DFT results

| crystal | symmetry | case | method | remark | result |
|---|---|---|---|---|---|
| Ni₂Fe₂Co₃Mn | P4̄m2 | constrained to the MnCo₃Pt₂Ni₂ lattice | PBEsol | - | mean distance to the nearest neighbour 2.516 Å; mean distance from the Fe site to its 12 nearest neighbours 2.567 Å |
| InCu₄Co | F4̄3m | -0.8% (001) biaxial strain | r2SCAN | doubtful: the cells may be in different spin or electronic states, so their differences needn't come from the stated change | net magnetic moment 0.33 μB per atom |
| AuZn8 | I4/mmm | - | PET-MAD-S 1.6 (machine-learned potential) | - | lowest optical phonon at the zone centre (negative if imaginary) 70.84 cm⁻¹ |
| V₂HfSiC₄ | P3m1 | - | PET-OMAD-S (machine-learned potential) | - | volume 11.9 Å³ per atom |
| TiCaCl₅ | C2/c | - | PBEsol+DMFT | - | largest lasting moment of a d shell in the paramagnet 1.000 μB; largest instantaneous moment of a d shell 1.395 μB |
| PtMoNb₂ | P4/mmm | - | r2SCAN | - | density 11.84 g/cm³; mean distance to the nearest neighbour 2.775 Å; lattice constant a 3.275 Å; lattice constant c 6.237 Å; mean distance from the Pt site to its 8 nearest neighbours 2.825 Å |
| InMgCl₅ | Immm | - | r2SCAN | - | onset of strong absorption (10 per μm) 3.550 eV; reflectance at 589 nm 9.496 %; refractive index at 589 nm 1.891; extinction coefficient at 589 nm 0.000; refractive index at 193 nm 2.102; extinction coefficient at 193 nm 0.847 |
| C₈H₄F₂O₂ | C2/c | - | DD-r2SCANH+SOC | - | calculated band gap 6.50 eV |
| CuC₂N₃ | Pnma | biaxially strained by +2% in the (001) plane, cell otherwise fixed | HSE06 | doubtful: the cell isn't fully relaxed | calculated smallest direct gap 4.789 eV; energy relative to the unstrained cell 0.367 meV/atom; mean in-plane stress, positive in tension 0.379 GPa |
| KLaNbTiO6 | F-43m | - | PBEsol | - | volume 12.3 Å³ per atom |
| HfTiNbSn | P4mm | +1.6% biaxial strain in the (001) plane | HSE06 | - | calculated band gap 0.00 eV |
| ZnPt₃Sc₄ | P4/mmm | - | PBEsol | - | volume 17.4 Å³ per atom |
| ordered Sn₀.₂Ge₀.₄Si₀.₄ | Imm2 | +4.5% axial strain in the [100] direction | PET-OMat-S (machine-learned potential) | - | volume 25.2 Å³ per atom |
| In₃Pd₂ | P3̄m1 | - | HSEsol | - | calculated band gap 0.00 eV |
| double perovskite OsCoSr₂O₆ | I4/m | - | r2SCAN | - | net magnetic moment 0.52 μB per atom |
| CuZn₃S₄ | P4̄3m | +2% axial strain in the [111] direction | SevenNet-0 (machine-learned potential) | - | volume 20.0 Å³ per atom |